First-principles data

a-InGaZnO4 with OH coverage of 6.9 nm⁻², Si atom (bonded to H and 3 Cl, and to O of the surface) of intact adsorbed SiHCl3, coverage 0.86 per nm²
functional: HSE06 ΔSCF on r2SCAN+rVV10 geometries
remark: not checked against measurements; one small patch, and a learned potential made the glass; the surface is metastable, as it has a lower form; at best metastable, as a reacted form is lower; a bond of the surface opens
ΔBE(Si 2p3/2) vs. Si bonded to H and 3 Cl in SiHCl3(g): -2.17 eV

clean α-Al2O3(0001), surface O atom (bonded to 3 Al, and to Nb of the adsorbate; 0.1 Å below the adsorbate-free surface's top heavy atom; O-Al 1.82 to 1.99 Å, O-adsorbate Nb 2.17 Å) beside reacted NbCl5 (split into Cl4Nb (on Al and O) and Cl (on Al)), coverage 0.73 per nm²
functional: r2SCAN ΔSCF on r2SCAN+rVV10 geometries
remark: its lab check passed, but had no case like this; other products may be lower
EB(O 1s) (adsorbate-free surface E_vac = 0, calibrated to one experimental line): 536.40 eV
O 1s core-level shift with respect to the substrate line: 1.07 eV
O 1s BE shift from the substrate line (initial-state part only): 1.47 eV
O 1s XPS shift due to final-state effects, measured from the substrate's own peak: -0.40 eV

the gas-phase ion-pair formation e⁻ + MnBr → Mn⁺ + Br⁻ + e⁻
functional: ωB97M-V//ωB97X-D3(BJ)
remark: not checked against measurements
thermochemical onset at 0 K: 7.00 eV

an extra Co atom in hydrogenated amorphous silicon carbonitride (SiCN:H) with 39% H, charge -1, Fermi level at mid-gap, mean over cells' lowest sites
functional: HSE06 on r2SCAN geometries
remark: not checked against measurements; the glass is a bond-switching model; this method may prefer other sites
solution energy (atomic Co reference): -0.74 eV